DFT results

Calculations on hexagonal hafnium diboride (uniaxially strained by +2% along [1-100], zero transverse strain) with SOGGA (remark: without LO-TO splitting) yield a highest Γ-point phonon frequency of 822 cm-1. With HSE06 hybrid DFT, we obtain for SrMo2Si2C in P4/mmm, #123 ([100]–[001] shear strain: +3.6%) (remark: without LO-TO splitting) a highest Γ-point phonon frequency of 546 cm-1. With r2SCAN meta-GGA, we obtain for SrCd2O3 in P-3m1, #164 (remark: without LO-TO splitting) a highest Γ-point phonon frequency of 462 cm-1. With HSE06 hybrid DFT, we obtain for V3TaN in Pm-3m, #221 (remark: without LO-TO splitting) a highest Γ-point phonon frequency of 646 cm-1. With DFT (PBEsol), we obtain for In2S2Se in Immm (on the lattice of Sc2S2Se) (remark: without LO-TO splitting) a highest Γ-point phonon frequency of 384 cm-1. Calculations on Zn2SnTe2Se2 in P2, #3 (P = 4 GPa) with PET-MAD-S 1.6 (machine-learned potential) (remark: without LO-TO splitting) yield a highest Γ-point phonon frequency of 233 cm-1. With PET-OMAD-S (machine-learned potential), we obtain for Y2HfTi3Ir4 in C222, #21 (uniaxial strain ε = +0.8% along [100]) (remark: without LO-TO splitting) a highest Γ-point phonon frequency of 317 cm-1. With DFT-LDA, we obtain for TiCu2Ga in P4/mmm, #123 (remark: without LO-TO splitting) a highest Γ-point phonon frequency of 290 cm-1. With r2SCAN+D3(BJ), we obtain for PtCl3I in C2/m (-2.4% biaxial strain in the (001) plane) (remark: without LO-TO splitting) a highest Γ-point phonon frequency of 329 cm-1. With optB88-vdW, we obtain for Sc2PN in P4/mmm, #123 (remark: without LO-TO splitting) a highest Γ-point phonon frequency of 443 cm-1. Calculations on AuCd2AlSe4 in I-42m, #121 (using the AgCd2AlSe4 cell parameters) with PET-MAD-S 1.6 (machine-learned potential) (remark: without LO-TO splitting) yield a highest Γ-point phonon frequency of 339 cm-1. With DFT (PBEsol), we obtain for PtCuAl2 in Cmme (remark: without LO-TO splitting) a highest Γ-point phonon frequency of 407 cm-1. With PET-OMat-S (machine-learned potential), we obtain for BaPt4In in F-43m, #216 (remark: without LO-TO splitting) a highest Γ-point phonon frequency of 179 cm-1. Calculations on MgCu2Cd in Fm-3m, #225 with r2SCAN meta-GGA (remark: without LO-TO splitting) yield a highest Γ-point phonon frequency of 254 cm-1. With MEAM (force field), we obtain for CoNi5 in P4/mmm, #123 (uniaxial strain ε = +0.8% along [110]) (remark: without LO-TO splitting) a highest Γ-point phonon frequency of 319 cm-1. Calculations on Pt2ZrS3Se3 in P3m1, #156 (P = 2 GPa) with r2SCAN+D3(BJ) (remark: without LO-TO splitting) yield a highest Γ-point phonon frequency of 335 cm-1.